Simulation summary

1. Ti4AgC3 (P63/mmc, hexagonal): DFT (PBEsol) shear modulus 88 GPa, Young's modulus 227 GPa
2. Mg2ZrN2 (P-3m1, trigonal): r2SCAN+rVV10 shear modulus 63 GPa, Young's modulus 161 GPa
3. TiCrC2 (R-3m, rhombohedral): r2SCAN+rVV10 shear modulus 164 GPa, Young's modulus 408 GPa
4. TaCu2 (P63/mmc, hexagonal): DFT (r2SCAN) shear modulus 89 GPa, Young's modulus 233 GPa